Simulation summary

r2SCAN run on W at the coincidence interface of Ir(111) with N-terminated WC-type TaN(0001), one solute atom per 1.02 nm², matched at 16:13 surface cells, rotated by 13.9°, TaN strained by 2.7% and 2.7% (remark: not checked against measurements; an idealized interface, with no sites tried inside the TaN) finished: solute binding energy at the most stable site relative to a substitutional site in bulk Ir, negative if bound = -0.32 eV
r2SCAN run on Sn at the Ir(111)‖3C-SiC(111) coincidence interface, SiC being Si-terminated, A = 0.77 nm² per solute, coincidence lattice of 4:3 surface meshes, azimuthal rotation 30°, SiC strained by 1.9% and 1.9% (remark: not checked against measurements; an idealized interface, with no sites tried inside the SiC) finished: solute binding energy at the most stable site relative to a substitutional site in bulk Ir, negative if bound = -0.72 eV